- OH⁻ attack on Si(SiH3)3–Cl (molecular model of silicon after a halogen etch) in water with rupture of the Si–Cl bond, 3 further explicit waters, etchant at 1 mol/L, direct path with no adduct: PBE0-D3(BJ)/SMD//B3LYP-D4 (remark: this method missed its lab check; the change with temperature is unreliable; rough, as its top isn't a saddle) log10 of the reaction rate per bond in 1/s from the Eyring equation at 80 °C with 1 M etchant 4.4
- H2SO4-mediated Si–O bond hydrolysis in Si(OSiH3)(OH)2–OSiH3 (SiO2 cluster model) in water, 3 further explicit waters, etchant at 1 mol/L, its parts already together, associative path: PBE0-D3(BJ)/SMD//B3LYP-D4 (remark: this method missed its lab check; the change with temperature is unreliable) log₁₀(k_TST/s⁻¹) per bond (80 °C, [preassociated etchant] = 1 M) 0.3, log₁₀(k_TST/s⁻¹) per bond (160 °C, [preassociated etchant] = 1 M) 0.8
- aqueous-phase acidic hydrolysis of the silicon–nitrogen bond by H3O⁺ in silicon nitride modeled as the Si(NH2)3-NH2 cluster, 3 further explicit waters, etchant at 1 mol/L, associative path: PBE0-D3(BJ)/SMD//B3LYP-D4 (remark: this method missed its lab check; the change with temperature is unreliable; ωB97M-V's Si-N barriers are far below those from measured etch rates) log10 of the reaction rate per bond in 1/s from the Eyring equation at 80 °C with 1 M etchant 7.1, log10 of the reaction rate per bond in 1/s from the Eyring equation at 160 °C with 1 M etchant 8.4
- H2F3⁻ attack on a Si(GeH3)(OH)2-GeH3 cluster representing SiGe with Si–Ge bond rupture in aqueous medium, 3 further explicit waters, etchant at 1 mol/L, associative path: PBE0-D3(BJ)/SMD//B3LYP-D4 (remark: this method missed its lab check; the change with temperature is unreliable; ωB97M-V's barriers for Ge and SiGe are far above those from measured etch rates) log10 of the reaction rate per bond in 1/s from the Eyring equation at 80 °C with 1 M etchant 3.6
- cleavage of the Si–Si bond in the Si cluster model SiH2(SiH3)-SiH3 by aqueous HF2⁻, 3 further explicit waters, etchant at 1 mol/L, associative path: ωB97M-V/C-PCM//B3LYP-D4 (remark: this method missed its lab check; the change with temperature is unreliable; rough, as its top isn't a saddle) log10 of the reaction rate per bond in 1/s from the Eyring equation at 80 °C with 1 M etchant -4.1
- aqueous cleavage of the Si-O bond of Si(CH3)2(CH2OC(O)(C(CH3)(=CH2)))-OCH3 by acid hydrolysis with H3O⁺, 3 further explicit waters, etchant at 1 mol/L, associative path: ωB97M-V/C-PCM//B3LYP-D4 (remark: this method missed its lab check; the change with temperature is unreliable) log10 of the reaction rate per bond in 1/s from the Eyring equation at 80 °C with 1 M etchant 1.7, log10 of the reaction rate per bond in 1/s from the Eyring equation at 160 °C with 1 M etchant 1.8
- the aqueous cleavage of the Si-O bond of Si(OH)3-OGa(OH)2(H2O) (a cluster model of a silicate of Ga) by OH⁻, 3 further explicit waters, etchant at 1 mol/L, associative path: PBE0-D3(BJ)/SMD//B3LYP-D4 (remark: this method missed its lab check; the change with temperature is unreliable; the metal has fewer neighbors than in many solids, so may react far more easily than its film; the metal may hold too few waters; forms with a further bridge, which can be much lower, were left out) log10 of the reaction rate per bond in 1/s from the Eyring equation at 80 °C with 1 M etchant -2.5
- aqueous-phase acidic hydrolysis of the silicon–nitrogen bond by H3O⁺ in silicon nitride modeled as the SiF3-N(SiH3)2 cluster, 3 further explicit waters, etchant at 1 mol/L, associative path: ωB97M-V/C-PCM//B3LYP-D4 (remark: this method missed its lab check; the change with temperature is unreliable; ωB97M-V's Si-N barriers are far below those from measured etch rates) log10 of the reaction rate per bond in 1/s from the Eyring equation at 80 °C with 1 M etchant -1.9, log10 of the reaction rate per bond in 1/s from the Eyring equation at 160 °C with 1 M etchant -1.4
- reaction of the SiO2 model cluster Si(OSiH3)2F-OSiH3 with OH⁻ and N(CH3)4⁺ in water that breaks the Si–O bond, 3 further explicit waters, etchant at 1 mol/L, its parts already together, associative path: PBE0-D3(BJ)/SMD//B3LYP-D4 (remark: this method missed its lab check; the change with temperature is unreliable) log₁₀(k_TST/s⁻¹) per bond (80 °C, [preassociated etchant] = 1 M) 4.8
- aqueous-phase HF2⁻-induced scission of the silicon–nitrogen bond in SiH(NH2)2-NHSiH3 (a cluster representing hydrogen-rich nitride or polysilazane), 3 further explicit waters, etchant at 1 mol/L, associative path: DLPNO-CCSD(T)/CBS//B3LYP-D4 plus ωB97M-V/SMD solvation (remark: this method missed its lab check; the change with temperature is unreliable; probably overstates the barrier, as another protonated group would leave first; ωB97M-V's Si-N barriers are far below those from measured etch rates) log10 of the reaction rate per bond in 1/s from the Eyring equation at 80 °C with 1 M etchant 2.3
- OH⁻ attack on a Si(OH)3-OSi(OH)3 cluster representing SiO2 with Si–O bond rupture in aqueous medium, 6 further explicit waters, etchant at 1 mol/L, associative path: r2SCAN-D4/SMD//B3LYP-D4 (remark: this method missed its lab check; the change with temperature is unreliable) log10 of the reaction rate per bond in 1/s from the Eyring equation at 80 °C with 1 M etchant 3.4
- reaction of the F⁻ anion with the silicon nitride model compound Si(NHSiH3)3-NH2 to break the Si–N bond under aqueous conditions, 3 further explicit waters, etchant at 1 mol/L, associative path: PBE0-D3(BJ)/SMD//B3LYP-D4 (remark: this method missed its lab check; the change with temperature is unreliable; ωB97M-V's Si-N barriers are far below those from measured etch rates) log10 of the reaction rate per bond in 1/s from the Eyring equation at 80 °C with 1 M etchant 1.6